Computed values

## Al3Sc [Pm-3m], free-standing 0.71 nm thick (111) film, 3 atomic layers, 300 K, current along [10-1]
PBEsol on rescaled r2SCAN geometries results
remark: not checked against measurements; very sensitive to the Fermi level
ballistic conductance per width: 2.53 G₀/nm
ballistic conductance per cross-sectional area: 0.278 ×10¹⁵ S/m²
ratio to the bulk's ballistic conductance per area: 0.482
ratio to the bulk's conductivity (at the same constant relaxation time): 0.176

## amorphous gallium-zinc oxide (5:1 Ga:Zn), Ga atom (neighbours O at 1.87, 1.87, 1.88 and 1.91 Å; nearest metal Ga at 3.06 Å; 4.56 Å from the defect) at an O vacancy holding one H (charge 0; as H on metal; the missing O was bonded to 2 Ga and 1 Zn; nearest metals Ga at 1.8 Å, Zn at 2.0 Å, Ga at 2.2 Å, Ga at 2.6 Å and Ga at 2.8 Å)
DFT (r2SCAN) results
remark: not checked against measurements; a learned potential made the glass; it may ionize in a larger cell; this method's Ga and In couplings were 30 to 70% too small in two measured radicals; the isotropic part lacks core polarization; this form is never the stable one in HSE06
isotropic ⁶⁹Ga hyperfine coupling: 245 MHz
principal ⁶⁹Ga hyperfine value (smallest in size): 239 MHz
principal ⁶⁹Ga hyperfine value (middle in size): 240 MHz
principal ⁶⁹Ga hyperfine value (largest in size): 255 MHz

## Br-modified a-HfO2 (O → 2 Br, 0.8 per nm²), initially bare, recoil ejection of Br from the surface, single recoil event of 6.696 eV, Br knocked outward at 0° to the surface normal, starting 0.40 Å below the highest atom, 2 Br-Hf bonds to the substrate, 1.19 nm² supercell at 0 K
r2SCAN molecular dynamics results
remark: the fragment may still share charge with the slab where its flight was stopped; a learned potential made the glass
force pulling the Br back (at 14.34 fs): 1.79 eV/Å
force pulling the Br back (at 26.45 fs): 1.89 eV/Å
force pulling the Br back (at 42.26 fs): 1.64 eV/Å
force pulling the Br back (at 59.65 fs): 1.36 eV/Å
force pulling the Br back (at 77.65 fs): 1.09 eV/Å
force pulling the Br back (at 95.65 fs): 0.88 eV/Å

## NH2/NH-terminated β-Si3N4(0001) (6.0 and 6.0 nm⁻², respectively), reaction N-H* + TiCp(NMe2)3 → N-Ti(C5H5)(NMe2)2* + HNMe2 (first ligand exchange), slab area 1.50 nm² per cell
r2SCAN+rVV10 results
length of the new Ti-N bond in the product: 1.99 Å

## antiparallel bilayer of CdI2-type ZnCl2 on HfS2 in AbC CbA stacking, anion positions in capital letters, lowest plane first, strained to remove the lattice mismatch
r2SCAN+rVV10 results
remark: not checked against measurements
energy relative to AbC AcB stacking: 58.67 meV per unit cell
interlayer spacing between the facing atomic planes: 3.637 Å
electrostatic potential step (vacuum above minus below): 77.8 mV

## V_O near the orthorhombic Hf0.5Zr0.5O2(100)/amorphous Al2O3 interface, 0.1 Å into the orthorhombic Hf0.5Zr0.5O2 from interface 2, total charge +1, reaction: H in the O vacancy → the vacancy + H on a nearby anion
HISS results
remark: one path at one site in one model; the products have a lower arrangement; not checked against measurements
reverse barrier: 0.66 eV

## RuAl(110) (clean surface), C atom (bonded to H and 2 C, and to Ru of the surface; one of 4 alike) of intact adsorbed benzotriazole, coverage = 1.00/nm2
r2SCAN ΔSCF on r2SCAN+rVV10 geometries results
remark: not checked against measurements
core-level C 1s binding-energy shift (relative to C bonded to H and 2 C in gaseous benzotriazole, a mean over 4 such atoms, after adding the adsorbate-free surface's work function): -1.47 eV
initial-state part of the C 1s shift (relative to C bonded to H and 2 C in gaseous benzotriazole, a mean over 4 such atoms, after adding the adsorbate-free surface's work function): 1.13 eV
final-state (screening) part of the C 1s shift (relative to C bonded to H and 2 C in gaseous benzotriazole, a mean over 4 such atoms, after adding the adsorbate-free surface's work function): -2.60 eV

## amorphous gallium-zinc oxide (1:2 Ga:Zn), Zn atom (neighbours O at 1.94, 2.00, 2.05, 2.19 and 2.25 Å; nearest metal Ga at 2.75 Å; 4.49 Å from the defect) at an O vacancy (charge +1; the missing O was bonded to 2 Ga and 1 Zn; nearest metals Zn at 1.4 Å, Ga at 2.1 Å, Ga at 2.5 Å, Ga at 2.7 Å and Ga at 3.3 Å)
DFT (r2SCAN) results
remark: not checked against measurements; a learned potential made the glass; the isotropic part lacks core polarization; this form is never the stable one in HSE06
isotropic ⁶⁷Zn hyperfine coupling: 11.9 MHz
principal ⁶⁷Zn hyperfine value (smallest in size): 11.1 MHz
principal ⁶⁷Zn hyperfine value (middle in size): 11.5 MHz
principal ⁶⁷Zn hyperfine value (largest in size): 13.1 MHz

## La2Hf2O7 (amorphous), reaction La-O + HCl → La-Cl + H-O of one molecule with one La-O bond, one 2.55 Å bond taken as typical, La (attacked, 8 O neighbours) and O (leaving, 2 Hf and 2 La neighbours at 95°, 99° and 129° to the bond), once reacted
r2SCAN+rVV10 results
remark: a learned potential made the glass; other bonds change too; the molecule falls apart with no barrier; the attacked bond doesn't fully break
distance from the attacked La to the leaving O: 2.43 Å
distance from the attacked La to the molecule's Cl: 3.21 Å
distance from the molecule's Cl to the transferred H: 3.75 Å
distance from the leaving O to the transferred H: 0.98 Å

## amorphous indium-zinc oxide (5:1 In:Zn), O atom (bonded to 4 In at 2.17 to 2.40 Å), quenched structure 3, no defects
DFT (r2SCAN) results
remark: such values missed their lab check; a learned potential made the glass
quadrupole coupling C_Q of ¹⁷O: 3.29 MHz
field-gradient asymmetry η: 0.69

## Zn on W's site in amorphous Ni55W45, mean over sites
DFT (r2SCAN) results
remark: not checked against measurements; a learned potential made the glass; only 1 site gave a value; sites were chosen for an easy hop of the host's atom
binding energy to a neighbouring W vacancy (positive if they attract): 0.03 eV
barrier to hop into a neighbouring W vacancy: 0.12 eV

## gas-phase reaction between Zn(CH3)2 and NH2 yielding Zn(CH2)(CH3) and NH3 by abstraction
ωB97M-V//ωB97X-D3(BJ) results
reaction enthalpy at 298 K: -27.8 kJ/mol
Gibbs energy of reaction at 100 °C and 1 bar: -29.9 kJ/mol
Gibbs energy of reaction at 200 °C and 1 bar: -30.5 kJ/mol
Gibbs energy of reaction at 300 °C and 1 bar: -31.1 kJ/mol
Gibbs energy of reaction at 400 °C and 1 bar: -31.7 kJ/mol

## titanium aluminum carbide (Ti2AlC) [P63/mmc], vacancy-mediated migration of Be, Al-site substitutional–vacancy pair, vacancy also on the Al site
DFT (r2SCAN) results
magnetic moment of Be (at the transition state): 0 μB
relaxation volume (at the transition state): -1.3 Å³
shortest Be-Ti distance (at the transition state): 2.78 Å
shortest Be-Al distance (at the transition state): 2.82 Å

## the gas-phase dissociation SiCpCl3 → SiCl3 + Cp
CCSD(T)//ωB97X-D3(BJ) results
remark: not checked against measurements
bond dissociation energy at 0 K: 3.30 eV

## 6-atom Pd cluster on the bare GaAs(110) surface, without surface reaction
rev-vdW-DF2 results
remark: the same calculation in r2SCAN+rVV10 missed its lab check; an atom lies within the surface; a larger cell may hold a lower, longer shape; rests on an intact structure that is metastable against reacting with the surface; the flat form isn't level
energy of the heaped or upright form less the flat-lying form: -0.54 eV

## added Rh atom in a-SrTiO3, in the 0 charge state, mean over the most stable site of each cell
DFT (r2SCAN) results
remark: this method missed its lab check; a learned potential made the glass
distance from Rh to its nearest atom: 2.03 Å